DFT results

MgIrPtIn in F-43m
functional: r2SCAN meta-GGA
450 nm reflectance: 45 %
550 nm reflectance: 54 %
633 nm reflectance: 57 %
650 nm reflectance: 58 %

triclinic AuAgBa₃ in P1̄
functional: r2SCAN meta-GGA
orbital-resolved DOS at E_F for Ba 5d (eV⁻¹ per Ba atom): 1.07
orbital-resolved DOS at E_F for Ag 4d (eV⁻¹ per Ag atom): 0.027
orbital-resolved DOS at E_F for Au 5d (eV⁻¹ per Au atom): 0.037

D03 vanadium-gallium
functional: r2SCAN shifted to the HSE06 gap
refractive index n (λ → ∞): 6.24
optical permittivity ε_opt: 39.0
real refractive index (589 nm): 4.47
energy at which direct absorption first reaches 1 per micrometre: 0.79 eV
calculated offset of the absorption onset above the band gap: 0.00 eV
energy at which direct absorption first reaches 10 per micrometre: 0.83 eV

monoclinic K₂RbBAs₂ in C2/c
functional: r2SCAN+rVV10
mean Rb Bader volume: 29.8 Å^3
mean K Bader volume: 23.8 Å^3
mean B Bader volume: 16.8 Å^3
mean As Bader volume: 46.8 Å^3